First-principles data

## Ba on top of ZnO (10-10)
r2SCAN with HSE06 band edges results
remark: this method failed its lab check
Schottky barrier Φn: -0.06 eV
Schottky barrier Φp: 2.56 eV

## tetragonal TiSb2 (112) grown on orthorhombic GdGaO3 (110)
r2SCAN+rVV10 results
shortest nearest-neighbor distance across the interface: 1.88 Å
interface dipole barrier: 1.79 eV

## crystalline Ta3MoC4/Al2O3 interface, with 7 O/nm² at the interface
r2SCAN with HSE06 band edges results
remark: a learned potential made the glass; doubtful
Schottky barrier Φp: 3.963 eV

## Be substituting for Ge at the interface between GaAs and the Ge(110) substrate, 1.46×10¹⁴ per cm²
r2SCAN results
E(Ge site, interior of Ge) − E(main interface site): 0.13 eV
E(Ge site, 4th atomic layer of Ge) − E(main interface site): 0.15 eV
energy difference ΔE (substitutional site in the 2nd Ge atomic plane minus main interfacial site): 0.16 eV
substitutional impurity energy in the first atomic plane of germanium, referenced to the principal interfacial site: 0.00 eV

## cubic GaP (110)/tetragonal ZnGeAs2 (110)
r2SCAN+rVV10 with dielectric-dependent hybrid r2SCAN band edges results
remark: not checked against measurements
valence band discontinuity ΔEv (positive if higher in GaP): -0.65 eV
conduction band discontinuity ΔEc (positive if higher in GaP): 0.68 eV

## NiSi2 on Si(111), with segregated In
r2SCAN results
interfacial energy per unit area (γ_int): 0.65 J/m2

## NiSi(001)/Si(001) interface with C substituted for Si, 1.12×10¹⁴ per cm²
r2SCAN results
remark: another sort of site lies lower; the contact is strongly strained; an idealized interface; this method failed its lab check
ΔE_seg (bulk Si → interface): -0.95 eV
interface segregation energy with respect to a bulk-like site in NiSi: -3.10 eV
dopant energy difference (NiSi interior minus Si interior): 2.15 eV

## P-43m Cu3VSe4(100) on I-42m Ag2ZnSnS4(001)
r2SCAN+rVV10 with HSE06 band edges results
valence band discontinuity ΔEv (positive if higher in Cu3VSe4): 0.19 eV
conduction band discontinuity ΔEc (positive if higher in Cu3VSe4): 0.56 eV